Simulation summary

| Compound | Symmetry | System | Functional | Remark | Result |
|---|---|---|---|---|---|
| bare, unpassivated (-111) surface of the monoclinic polymorph of ZrO<sub>2</sub> | - | N atom (bonded to 2 C and Hf) of intact adsorbed HfCp(NMe2)3, coverage 0.75 per nm² | PBEsol ΔSCF on r2SCAN+rVV10 geometries | not checked against measurements | core-level shift of N 1s, referenced to N bonded to 2 C and Hf in isolated HfCp(NMe2)3, mean of 3 such atoms -0.36 eV |
| hydroxylated α-Al2O3(0001), with 5.1 terminal OH and 5.1 bridging OH per nm² | - | N atom (in C9H17N2Zr; bonded to 2 C and Zr; one of 2 alike) of the adsorbed product of the step O-H* + ZrCp(NMe2)3 → O-Zr(C5H5)(NMe2)2* + HNMe2, coverage 0.73 per nm² | HSE06 ΔSCF on r2SCAN+rVV10 geometries | not checked against measurements; the product may have lower forms | N 1s core-level binding-energy shift relative to N bonded to 2 C and Zr in gaseous ZrCp(NMe2)3, averaged over 3 such atoms 1.12 eV |
| (0001) surface of β-Si<sub>3</sub>N<sub>4</sub> with NH<sub>2</sub> and NH coverages of 6.0 and 6.0 nm⁻² | - | N atom (in Cl4H3N2Si2; bonded to 2 H and N; donating an H bond to N) of the adsorbed product of the step N-Si(SiCl3)Cl2* + N2H4 → N-Si(SiCl3)Cl(NHNH2)* + HCl (earlier: Si2Cl6 binds at N-H and loses Cl as HCl; SiCl3 = trichlorosilyl), coverage 0.67 per nm² | r2SCAN ΔSCF on r2SCAN+rVV10 geometries | not checked against measurements; the product may have lower forms | N 1s core-electron binding energy shift (ΔCEBE) relative to N bound to 2 H and N in an isolated N<sub>2</sub>H<sub>4</sub> molecule -1.66 eV; initial-state N 1s CLS vs. N with 2 H and one N as nearest neighbors in N<sub>2</sub>H<sub>4</sub> vapor 0.06 eV; core-hole screening contribution to the N 1s binding energy shift with respect to N bound to 2 H and another N in gaseous N<sub>2</sub>H<sub>4</sub> -1.72 eV |
| wurtzite aluminium nitride | P6<sub>3</sub>mc, hexagonal | calcium–hydrogen complex (Ca<sub>Al</sub>–H<sub>i</sub>), charge 0, atom: N with 3 Al at 1.83 to 1.84 Å and 1 Ca at 2.19 Å, 2.2 Å from the defect | HSE06 ΔSCF on r2SCAN geometries | such values missed their lab check | N 1s binding energy shift with respect to the pristine bulk -1.01 eV |
| hexagonal gallium mononitride | - | germanium–magnesium complex (GeGa–MgGa), charge 0, atom: N with 1 Ge at 1.84 Å, 2 Ga at 1.95 to 1.96 Å and 1 Mg at 2.07 Å, 1.8 Å from the defect | HSE06 ΔSCF on r2SCAN geometries | such values missed their lab check | N 1s binding energy shift with respect to the pristine bulk 0.03 eV |